| compound | case | theory | remark | result |
|---|---|---|---|---|
| thermal ALD of CuAl2 on Al/Cu-terminated θ-CuAl2(101) from Cu(acac)2, then Al(N(CH3)2)3, then H2 | doses: 10 Pa for 2 s then 100 Pa for 10 s then 100 Pa for 10 s, with 5 s purges, acac: acetylacetonate | a mean-field microkinetic model on optB88-vdW//rev-vdW-DF2 (worse than guessing on published processes) | this model missed its lab check; growth from the precursor alone may be false; the precursor already loosens a ligand as it lands; the model has no sink for the precursor's carbon, so any that stays limits growth; saturation is unsure, as dense layers rebuild the surface; no growth of CuAl2, with solid C favoured; that may be false, as this functional puts deposition too far uphill; not yet steady | net Al GPC at 200 °C -0.12 atoms/nm²; net Cu GPC at 200 °C 0.041 atoms/nm² |
| thermal ALD of CuAl on Al/Cu-terminated η2-CuAl(001) (axes b < c < a) from Cu(dmap)2, then AlI3, then H2 | doses: 10 Pa for 2 s then 100 Pa for 10 s then 100 Pa for 10 s, with 5 s purges, dmap: 1-dimethylamino-2-propoxide | a mean-field microkinetic model on rev-vdW-DF2 (worse than guessing on published processes) | this model missed its lab check; growth from the precursor alone may be false; the precursor already loosens a ligand as it lands; the model has no sink for the precursor's carbon, so any that stays limits growth; saturation is unsure, as dense layers rebuild the surface; self-limited growth, off the film's composition, with solid Al2O3 favoured | net Al GPC at 100 °C 0.00 atoms/nm²; net Cu GPC at 100 °C 0.40 atoms/nm² |
| thermal ALD of NiAl on Al/Ni-terminated NiAl(110) from Ni(dmap)2, then AlH3(N(CH3)3) | doses: 10 Pa for 2 s then 100 Pa for 10 s, with 5 s purges, dmap: 1-dimethylamino-2-propoxide | a mean-field microkinetic model on r2SCAN+rVV10//rev-vdW-DF2 (worse than guessing on published processes) | this model missed its lab check; growth from the precursor alone may be false; the model has no sink for the precursor's carbon, so any that stays limits growth; no growth of NiAl, with solid Al2O3 favoured; that may be false, as this functional puts deposition too far uphill; the co-reactant alone keeps depositing its own metal | net Al GPC at 100 °C 0.77 atoms/nm²; net Ni GPC at 100 °C 0.0082 atoms/nm² |